Simulation summary

| compound | method | remark | smallest bond length between I of the adsorbate and Mo of the surface [angstrom] | shortest bond from adsorbate Si to surface Si [angstrom] | length of the longest I-Si bond within the adsorbed species [angstrom] | length of the Si–H bond in the adsorbed state [angstrom] |
|---|---|---|---|---|---|---|
| SiHI$_{3}$(ads) on the mixed Mo–Si termination of tetragonal MoSi$_{2}$(110) | rev-vdW-DF2 | some starts fell apart, so it may be short-lived | 2.85 | 2.51 | 2.70 | 1.50 |